First-principles data

| Crystal | Theory | Remark | Result |
|---|---|---|---|
| rhombohedral Bi2GeTe4 (0001) deposited on monoclinic As2Te3 (001) | r2SCAN+rVV10 | - | work of separation per unit area 0.302 J/m²; d_min (film–substrate) 3.33 Å; interfacial dipole energy -0.0517 eV |
| cubic Ag (100) deposited on cubic NdMg2 (100) | r2SCAN+rVV10 | - | work of separation per unit area 2.11 J/m²; d_min (film–substrate) 2.67 Å; interfacial contact potential 1.05 eV |
| cubic ThP (100) deposited on orthorhombic Na2PtO2 (010) | r2SCAN+rVV10 | this method failed a lab check: work of separation | work of separation per unit area 1.02 J/m² |
| cubic LaRh2 (100) deposited on monoclinic As2Te3 (001) | r2SCAN+rVV10 | this method failed a lab check: work of separation | work of separation per unit area 2.87 J/m² |
| rhombohedral MoS2 (0001) deposited on hexagonal CdSe (10-10) | r2SCAN+rVV10 | - | work of separation per unit area 0.262 J/m²; d_min (film–substrate) 3.32 Å; interfacial dipole energy -0.118 eV |
| tetragonal MnPt (110) deposited on monoclinic CoGe (001) | r2SCAN+rVV10 | - | work of separation per unit area 3.82 J/m²; d_min (film–substrate) 2.39 Å |
| orthorhombic PbZrO3 (001) deposited on tetragonal CdSnAs2 (100) | r2SCAN+rVV10 | - | work of separation per unit area 0.496 J/m²; d_min (film–substrate) 1.82 Å; interfacial dipole energy -0.831 eV |
| Fm-3m Rh2P(111) on I4/mmm In(110), fit 3 | r2SCAN+rVV10 | - | work of separation per unit area 2.17 J/m²; d_min (film–substrate) 2.66 Å; interfacial contact potential 0.556 eV |
| Pnnm Pd2B(110) on Fm-3m TaN(100), fit 2 | r2SCAN+rVV10 | - | work of separation per unit area 2.18 J/m²; d_min (film–substrate) 2.13 Å; interfacial contact potential 1.30 eV |
| F-43m BN(110) on Pbca HfO2(011), fit 2 | r2SCAN+rVV10 | - | work of separation per unit area 1.24 J/m²; d_min (film–substrate) 1.46 Å; interfacial dipole energy 1.21 eV |
| P-3m1 Hf2N2S(0001) on P63mc GaN(10-10) | r2SCAN+rVV10 | - | work of separation per unit area 1.66 J/m²; d_min (film–substrate) 2.06 Å; interfacial dipole energy 0.275 eV |
| orthorhombic CsCuO (110) deposited on orthorhombic BiVO4 (001) | r2SCAN+rVV10 | - | work of separation per unit area 0.455 J/m²; d_min (film–substrate) 3.12 Å; interfacial dipole energy -2.86 eV |
| orthorhombic BaCu2S2 (100) deposited on orthorhombic Bi2SiO5 (110) | r2SCAN+rVV10 | - | work of separation per unit area 1.23 J/m²; d_min (film–substrate) 2.48 Å; interfacial dipole energy 0.362 eV |
| orthorhombic Pd2B (010) deposited on tetragonal InGaSb2 (112) [zincblende (110)] | r2SCAN+rVV10 | this method failed a lab check: work of separation | work of separation per unit area 1.58 J/m² |
| orthorhombic LaRh (001) deposited on rhombohedral Sb (0001) | r2SCAN+rVV10 | - | work of separation per unit area 1.82 J/m²; d_min (film–substrate) 2.59 Å; interfacial contact potential -1.19 eV |
| monoclinic ZrS3 (001) deposited on SiC (110) [F-43m] | r2SCAN+rVV10 | - | work of separation per unit area 0.790 J/m²; d_min (film–substrate) 1.85 Å; interfacial dipole energy 0.0344 eV |
| cubic PdCu3 (110) deposited on orthorhombic Na2S5 (011) | r2SCAN+rVV10 | this method failed a lab check: work of separation | work of separation per unit area 1.86 J/m² |
| P63/mmc La(0001) on I4/mcm Mo2B(101) | r2SCAN+rVV10 | - | work of separation per unit area 3.30 J/m²; d_min (film–substrate) 2.56 Å; interfacial contact potential -0.655 eV |
| Fm-3m PbS(110) on I-42d CuGaTe2(110) | r2SCAN+rVV10 | - | work of separation per unit area 0.857 J/m²; d_min (film–substrate) 2.28 Å; interfacial dipole energy -0.710 eV |
| I4/mmm Ba3In2O6(001) on Fm-3m PbS(100) | r2SCAN+rVV10 | - | work of separation per unit area 1.01 J/m²; d_min (film–substrate) 2.57 Å; interfacial dipole energy -1.72 eV |
| orthorhombic HfSi (001) deposited on monoclinic Zn3Mo2O9 (001) | r2SCAN+rVV10 | this method failed a lab check: work of separation | work of separation per unit area 1.64 J/m² |
| baddeleyite-structured ZrO2 (001) covered by Cr (110) | r2SCAN+rVV10 | this method failed a lab check: a work of adhesion's change between two substrates | interface separation energy 2.18 J/m²; adhesion energy Wad (capped at twice the metal's surface energy) 2.18 J/m²; equilibrium contact angle 108 degrees |
| rhombohedral TeO3 (01-12) deposited on orthorhombic RuAl2 (001), fit 2 | r2SCAN+rVV10 | - | work of separation per unit area 3.80 J/m²; d_min (film–substrate) 1.81 Å; interfacial dipole energy 3.29 eV |
| hexagonal Ru (0001) deposited on tetragonal Ca4Bi2O (001) | r2SCAN+rVV10 | this method failed a lab check: work of separation | work of separation per unit area 1.79 J/m² |